At the r2SCAN level, O interstitial in a TiN(001)/monoclinic HfO2(010)/TiN(001) stack (defect in the m-HfO2 layer, 6.4 Å away from the electrode's terminating plane at interface 1, at a density of 9.4 × 10¹³ cm⁻²) (remark: one site in one model; the defect moves or rebonds away from this site; includes another atom's leaving its site; includes a wider rearrangement of the stack; a lone defect's would differ; only one void was searched; not checked against measurements) shows a formation energy at the metal gate Fermi level, chemical potential from O2 molecules of -5.77 eV.